Computed values

r2SCAN+rVV10 run on a free-standing (100) film of 8 cation layers cut from cubic (Fm-3m) ZrO2, bare, held to its symmetry (remark: not checked against measurements; keeps its phase only while its symmetry is held; the k-mesh can miss a band edge) finished: VBM depth below the mean vacuum level of the two faces = 6.96 eV, electron affinity averaged over both surfaces = 4.24 eV, calculated band gap (counting any surface states) = 2.73 eV
one-shot HSE06 on r2SCAN+rVV10 orbitals and geometries run on substrate-free HfO2 film 5 cation layers thick, cut parallel to the (101) plane of the tetragonal P42/nmc crystal, indexed on a 3.6 × 3.6 × 5.2 Å cell, at -1.5% biaxial strain, bare (remark: not checked against measurements; the k-mesh can miss a band edge) finished: VBM depth below the mean vacuum level of the two faces = 8.07 eV, electron affinity averaged over both surfaces = 2.06 eV, calculated band gap (counting any surface states) = 6.01 eV
one-shot HSE06 on r2SCAN+rVV10 orbitals and geometries run on a free-standing (111) film of 5 cation layers cut from polar orthorhombic (Pca21) Hf0.5Zr0.5O2, polar axis c, Hf and Zr in alternate planes, with 1 × (O replaced by 2 F) on each face per 45 Å² cell (remark: not checked against measurements; the k-mesh can miss a band edge) finished: ionization potential of the positively poled surface = 7.38 eV, ionisation energy I of the surface with negative bound charge = 8.86 eV, electron affinity χ of the positively poled surface = 2.81 eV, Eea (negatively polarised face) = 4.30 eV, calculated band gap (counting any surface states) = 4.57 eV